Calculated properties

According to revTPSS, tetragonal Sn8CdMgTe10 (P4/m, #83) (remark: doubtful: it includes the strain energy of another functional's geometry) has an energy of mixing ΔE_mix (reference states: CdSn4Te5 and MgSn4Te5, both in space group I4/m) of 0.479 meV per atom.